PdIrMnTi [P42/mmc, #131] by MS1 => density of states within about 0.2 eV of the Fermi level 0.490 states/eV per atom, spin polarisation near the Fermi level -59.31 %, largest spin moment on one atom 3.780 μB
URhAl [P-62m], +1.5% uniaxial strain along [0001] by HISS => density of states within about 0.2 eV of the Fermi level 0.433 states/eV per atom, spin polarisation near the Fermi level 7.25 %, largest spin moment on one atom 1.978 μB [measured: unstrained URhAl (ZrNiAl type, P-62m): ordered moment = 0.94 μB (for U, polarized neutron diffraction)]
AuRhTa [I4mm, #107] by PBEsol+SOC => density of states within about 0.2 eV of the Fermi level 0.603 states/eV per atom
AlGaCo4Ti2 [P4/mmm, #123] by PBEsol => density of states within about 0.2 eV of the Fermi level 0.613 states/eV per atom, spin polarisation near the Fermi level 31.92 %, largest spin moment on one atom 0.416 μB